Calculated properties

BEEF-vdW on rev-vdW-DF2 geometries gives an ordered monolayer of the alcohol C10H5F17O (R-OH → RO* + H*, R = 1H,1H,2H,2H-perfluorodecyl, H* on a surface anion) on rutile SnO2, clean (110) surface (3.11 molecules per nm², 2 per cell) (remark: this kind of calculation missed its lab check; sensitive to the slab's thickness; such changes were mostly too negative) a change in work function on coating (the step in the vacuum level, with no band bending) of 0.16 eV.
r²SCAN+rVV10 on rev-vdW-DF2 geometries gives an ordered monolayer of the thiol C12H23F3S (R-SH → RS* + ½ H2, R = 12,12,12-trifluorododecyl) on adsorbate-free NiAl(110) (3.46 molecules per nm², 2 per cell) (remark: this kind of calculation missed its lab check; such changes were mostly too negative) a change in work function on coating of 0.25 eV.
optB88-vdW on rev-vdW-DF2 geometries predicts that an ordered monolayer of the carboxylic acid C11H5F17O2 (R-COOH → RCOO* + H*, R = 1H,1H,2H,2H-perfluorodecyl, H* on a surface anion) on adsorbate-free GaN(10-10) (3.04 molecules per nm², 1 per cell) (remark: this kind of calculation missed its lab check; such changes were mostly too negative) has a change in work function on coating (the step in the vacuum level, with no band bending) of 0.11 eV.
optB88-vdW on rev-vdW-DF2 geometries gives an ordered monolayer of the phosphonic acid C12H24F3O3P (R-PO(OH)2 → RPO3H* + ½ H2, R = 12,12,12-trifluorododecyl) on clean copper (100) surface (3.16 molecules per nm², 1 per cell) (remark: this kind of calculation missed its lab check; such changes were mostly too negative; noisy by about 0.05 eV) a change in work function on coating of -0.51 eV.
optB88-vdW on rev-vdW-DF2 geometries gives an ordered monolayer of the amine C12H27N (R-NH2 → RNH2*, R = dodecyl) on rutile GeO2, clean (110) surface (3.74 molecules per nm², 2 per cell) (remark: this kind of calculation missed its lab check; sensitive to the slab's thickness; such changes were mostly too negative) a change in work function on coating (the step in the vacuum level, with no band bending) of -3.24 eV.